Simulation summary

Within ωB97X-D3(BJ), the first-order saddle point on the gas-phase potential energy surface for MoCl5 + cyclo[NHSiH2NHSiH2] → Mo(NHSiH2NHSiH2Cl)Cl4 (doublet path; second reactant: a molecular model of a silazane ring of two Si; surface modeled: silicon nitride) is found to have an incipient Si–Cl bond distance of 2.31 Å and a MBO of the forming Si–Cl bond of 0.65.
Within B3LYP-D4/C-PCM, the intermediate in the aqueous cleavage of the Si-Cl bond of SiH(SiH3)2-Cl (a cluster model of silicon after a halogen's etch) by water (3 further explicit waters, in pure water, associative path; at this point: adduct) is found to have an interatomic distance r(Si-Cl) for the bond to the departing group of 2.479 Å, a silicon–oxygen distance in the new bond of 1.916 Å and a new bond–leaving group bond angle of 176 deg.
the transition structure for gas-phase silyl-group transfer between MoOCl4 and Si2Cl6 to form MoO(SiCl3)Cl3 and SiCl4 (reaction path with 2S+1 = 1) was studied in ωB97X-D3(BJ), where its incipient Si–Cl bond distance equals 2.12 Å and its MBO of the forming Si–Cl bond equals 0.92.
Within ωB97X-D3(BJ), the HCl + Si(NH2)4 → NH3 + SiCl(NH2)3 transition state (gas phase) (singlet path, step 1 of 2; second reactant: a molecular model of an amino group; surface modeled: silicon nitride) is found to have a d(Si–Cl) for the bond formed by the reaction of 3.58 Å and a Mayer bond order (MBO) of the Si–Cl bond created during the reaction of 0.07.
Within ωB97X-D3(BJ), the gas-phase reaction SiCl3(CH2CH2CH3) + cyclo[CH2SiH2CH2SiH2] → SiCl2(CH2CH2CH3)(CH2SiH2CH2SiH2Cl) (second reactant: a molecular model of a carbosilane ring of two Si; surface modeled: a low-k organosilicate) is found to have a length of the first reactant's silicon–chlorine bond undergoing reaction of 2.04 Å, a BO_Mayer(Si–Cl) of the reacting bond in reactant 1 of 1.20, a q_Hirshfeld(Si) in the first reactant of 0.36 e, a length of the reacting Si–C bond in the second reactant of 1.89 Å, a Mayer bond order of the reacting Si-C bond in the second reactant of 1.03 and a Hirshfeld charge q(Si) at the reaction centre of the second reactant of 0.34 e.
the product complex for WCl5 + SiH(NH2)3 → WHCl4 + SiCl(NH2)3 in the gas phase (doublet; second reactant: a molecular model of a hydride on nitride; surface modeled: silicon nitride) was studied in ωB97X-D3(BJ), where its d(Si–Cl) for the bond formed by the reaction equals 2.04 Å and its Mayer bond order (MBO) of the Si–Cl bond created during the reaction equals 1.18.
the intermediate in the aqueous cleavage of the Si-Cl bond of Si(OSiH3)2(OH)-Cl (a cluster model of SiO2 with leftover Cl) by water (helped by HF) (3 further explicit waters, etchant at 1 mol/L, associative path; at this point: adduct) was studied in B3LYP-D4/C-PCM, where its interatomic distance r(Si-Cl) for the bond to the departing group equals 2.351 Å.
Within ωB97X-D3(BJ), the reactant complex of the gas-phase oxidative addition IrCp(CO) + SiH2Cl2 → Ir(SiH2Cl)CpCl(CO) (on the triplet surface) is found to have a length of the Si–Cl bond that is cleaved in the reaction of 2.24 Å, a Si-Cl Mayer bond order (bond broken by the reaction) of 0.80, a d(Ir–Si) for the bond formed by the reaction of 2.37 Å, a Mayer bond order (MBO) of the Ir–Si bond created during the reaction of 0.68, a d(Ir–Cl) for the bond formed by the reaction of 2.86 Å and a Mayer bond order (MBO) of the Ir–Cl bond created during the reaction of 0.25.
Within ωB97X-D3(BJ), the reactant complex of the gas-phase ligand exchange AlCl3 + SiH3N(CH3)2 → Al(N(CH3)2)Cl2 + SiH3Cl (singlet) is found to have a d(Si–Cl) for the bond formed by the reaction of 3.39 Å and a Mayer bond order (MBO) of the Si–Cl bond created during the reaction of 0.05.
Within B3LYP-D4/C-PCM, the intermediate in the aqueous cleavage of the Si-Cl bond of Si(SiH3)3-Cl (a cluster model of silicon after a halogen's etch) by F⁻ (6 further explicit waters, etchant at 1 mol/L, associative path; at this point: adduct) is found to have an interatomic distance r(Si-Cl) for the bond to the departing group of 2.611 Å, a silicon–fluorine distance in the new bond of 1.771 Å and a new bond–leaving group bond angle of 180 deg.
the reactant complex of the gas-phase reaction HfCl4 + SiH(NH2)3 → HfHCl3 + SiCl(NH2)3 (singlet; second reactant: a molecular model of a hydride on nitride; surface modeled: silicon nitride) was studied in ωB97X-D3(BJ), where its d(Si–Cl) for the bond formed by the reaction equals 3.29 Å and its Mayer bond order (MBO) of the Si–Cl bond created during the reaction equals 0.04.
Within ωB97X-D3(BJ), the TS of the ligand exchange NbCl5(g) + SiH2Cl2(g) → NbHCl4(g) + SiHCl3(g) (reaction path with 2S+1 = 1) is found to have an incipient Si–Cl bond distance of 2.25 Å and a MBO of the forming Si–Cl bond of 0.73.
the gas-phase oxidative addition Ru(cymene) + SiH2Cl2 → Ru(SiH2Cl)(cymene)Cl (cymene: p-cymene) was studied in ωB97X-D3(BJ), where its length of the reacting Si–Cl bond in the second reactant equals 2.04 Å, its Mayer bond order of the reacting Si-Cl bond in the second reactant equals 1.18 and its q(Si) (Hirshfeld, second reactant) equals 0.35 e.
Within ωB97X-D3(BJ), the gas-phase reaction SiCl(CH3)3 + Si(NH2)4 → Si(CH3)3(NHSi(NH2)3) + HCl (second reactant: a molecular model of an amino group; surface modeled: silicon nitride) is found to have a length of the first reactant's silicon–chlorine bond undergoing reaction of 2.08 Å, a BO_Mayer(Si–Cl) of the reacting bond in reactant 1 of 1.09, a q_Hirshfeld(Si) in the first reactant of 0.39 e, a length of the reacting H–N bond in the second reactant of 1.01 Å and a Mayer bond order of the reacting H-N bond in the second reactant of 0.95.
Within ωB97X-D3(BJ), the SiCl3(CH2CH2CH3) + Si(OCH3)(OSiH3)3 → SiCl2(OCH3)(CH2CH2CH3) + SiCl(OSiH3)3 transition state (gas phase) (singlet path; second reactant: a molecular model of a methoxy group; surface modeled: silica) is found to have a length of the breaking Si–Cl bond of 2.64 Å, a MBO(Si–Cl) for the breaking bond of 0.36, a length of the breaking Si–O bond of 1.81 Å, a MBO(Si–O) for the breaking bond of 0.69, an incipient Si–O bond distance of 1.75 Å and a MBO of the forming Si–O bond of 0.82.
Within ωB97X-D3(BJ), the product complex of the gas-phase silylation RhCl(CO)2 + Si2H6 → Rh(SiH3)(CO)2 + SiH3Cl (singlet) is found to have a d(Si–Cl) for the bond formed by the reaction of 2.08 Å and a Mayer bond order (MBO) of the Si–Cl bond created during the reaction of 1.08.
Within ωB97X-D3(BJ), SiHCl3 + SiCl3 → SiHCl2 + SiCl4 (abstraction, gas phase) is found to have a Si-Cl distance (new bond, second product) of 2.02 Å, a Si–Cl Mayer bond order in the second product (new bond) of 1.25 and a q(Si) (Hirshfeld, second product) of 0.34 e.
the vapor-phase conversion of SiCl(CH3)3 and Zn(C2H5)2 into Si(CH2CH3)(CH3)3 and Zn(C2H5)Cl by exchange of ligands was studied in ωB97X-D3(BJ), where its length of the first reactant's silicon–chlorine bond undergoing reaction equals 2.08 Å, its BO_Mayer(Si–Cl) of the reacting bond in reactant 1 equals 1.09, its q_Hirshfeld(Si) in the first reactant equals 0.39 e, its length of the reacting Zn–C bond in the second reactant equals 1.96 Å, its Mayer bond order of the reacting Zn-C bond in the second reactant equals 0.97 and its q(Zn) (Hirshfeld, second reactant) equals 0.48 e.
the gas-phase encounter complex of MoCl5 and Si(OH)(OSiH3)3 leading to Mo(OH)Cl4 and SiCl(OSiH3)3 (doublet; second reactant: a molecular model of a lone silanol; surface modeled: silica) was studied in ωB97X-D3(BJ), where its d(Si–Cl) for the bond formed by the reaction equals 3.42 Å and its Mayer bond order (MBO) of the Si–Cl bond created during the reaction equals 0.04.
the entrance-channel complex of the gas-phase MoCl4 + SiH3N(CH3)2 → Mo(N(CH3)2)Cl3 + SiH3Cl exchange reaction (on the triplet surface) was studied in ωB97X-D3(BJ), where its d(Si–Cl) for the bond formed by the reaction equals 3.21 Å and its Mayer bond order (MBO) of the Si–Cl bond created during the reaction equals 0.04.
Within ωB97X-D3(BJ), the vapor-phase conversion of SiHCl3 and SiH2I2 into SiHCl2I and SiH2ClI by exchange of ligands is found to have a length of the first reactant's silicon–chlorine bond undergoing reaction of 2.03 Å, a BO_Mayer(Si–Cl) of the reacting bond in reactant 1 of 1.22, a q_Hirshfeld(Si) in the first reactant of 0.35 e, a length of the reacting Si–I bond in the second reactant of 2.41 Å, a Mayer bond order of the reacting Si-I bond in the second reactant of 1.18 and a q(Si) (Hirshfeld, second reactant) of 0.24 e.
Within B3LYP-D4/C-PCM, the transition state in the aqueous cleavage of the Si-Cl bond of SiH(SiH3)2-Cl (a cluster model of silicon after a halogen's etch) by acid hydrolysis with H3O⁺ (3 further explicit waters, etchant at 1 mol/L, direct path with no adduct; at this point: Si-O forms and Si-Cl breaks) is found to have an interatomic distance r(Si-Cl) for the bond to the departing group of 2.919 Å, a magnitude of the imaginary frequency ν‡ of 88 cm⁻¹, a Si···O distance for the bond being formed of 1.889 Å and an attack angle relative to the bond to the leaving group of 153 deg.
Within ωB97X-D3(BJ), the transition structure for gas-phase silyl-group transfer between PtCl2(CO)2 and Si2H6 to form Pt(SiH3)Cl(CO)2 and SiH3Cl (singlet PES, step 2/2) is found to have a d(Si–Cl) for the bond formed by the reaction of 2.29 Å and a Mayer bond order (MBO) of the Si–Cl bond created during the reaction of 0.80.
Within ωB97X-D3(BJ), gaseous SiClI3⁺ (doublet, rearranged, cation of: chlorotriiodosilane) is found to have a r(Si-Cl) of 1.988 Å and a minimum interatomic separation between Si and I of 2.337 Å.
the second transition state in the aqueous cleavage of the Si-Cl bond of SiH3-Cl by water (3 further explicit waters, in pure water, associative path; at this point: Si-Cl breaks and H transfer) was studied in B3LYP-D4/C-PCM, where its interatomic distance r(Si-Cl) for the bond to the departing group equals 2.630 Å and its magnitude of the imaginary frequency ν‡ equals 527 cm⁻¹.
the TS of the ligand exchange RhCl(PF3)2(g) + SiH2Cl2(g) → RhH(PF3)2(g) + SiHCl3(g) (singlet PES, step 2/2) was studied in ωB97X-D3(BJ), where its d(Si–Cl) for the bond formed by the reaction equals 2.21 Å and its Mayer bond order (MBO) of the Si–Cl bond created during the reaction equals 0.78.
Within ωB97X-D3(BJ), the transition state of the gas-phase reaction HfCl4 + Si(OCH3)(OSiH3)3 → Hf(CH3O)Cl3 + SiCl(OSiH3)3 (singlet path; second reactant: a molecular model of a methoxy group; surface modeled: silica) (remark: another of the model's groups binds in the highest saddle, which may lie too low) is found to have an incipient Si–Cl bond distance of 2.39 Å and a MBO of the forming Si–Cl bond of 0.57.
Within B3LYP-D4/C-PCM, the third transition state in the aqueous cleavage of the Si-Cl bond of SiCl2(OH)-Cl by water (3 further explicit waters, in pure water, associative path; at this point: Si-Cl breaks) is found to have an interatomic distance r(Si-Cl) for the bond to the departing group of 2.521 Å and a magnitude of the imaginary frequency ν‡ of 82 cm⁻¹.
Within ωB97X-D3(BJ), the gas-phase oxidative addition Mo(CH2CHCH2)Cp(CO) + SiH2Cl2 → Mo(CH2CHCH2)(SiH2Cl)CpCl(CO) is found to have a r(Si···Cl) in the product (cleaved bond) of 2.74 Å, a residual Si···Cl Mayer bond order in the product after cleavage of that bond of 0.16, a Mo-Si distance in the product (new bond) of 2.48 Å, a Mayer bond order (MBO) of the newly formed Mo–Si bond in the product of 0.85, a Mo-Cl distance in the product (new bond) of 2.49 Å and a Mayer bond order (MBO) of the newly formed Mo–Cl bond in the product of 0.83.
the gas-phase ligand exchange SiF4 + SiH2Cl2 → SiClF3 + SiH2ClF was studied in ωB97X-D3(BJ), where its newly formed Si–Cl bond distance in product 1 equals 2.00 Å, its MBO of the newly formed Si–Cl bond in product 1 equals 1.28, its Si Hirshfeld charge (first product) equals 0.59 e, its Si-F distance (new bond, second product) equals 1.59 Å, its Si–F Mayer bond order in the second product (new bond) equals 1.11 and its q(Si) (Hirshfeld, second product) equals 0.44 e.